Task: estimate the ωB97M-V/SMD//B3LYP-D4 with no outer waters result for aqueous [Pt(C3H4N2)2(H2O)2]²⁺ (square planar, singlet, ligand bound by 2 ring N, protonated at ring N ×2; ligand, in any protonation state: pyrazole).
Answer: Wiberg bond order from Pt to the ligand's ring N 0.51 and Wiberg bond order from Pt to water 0.30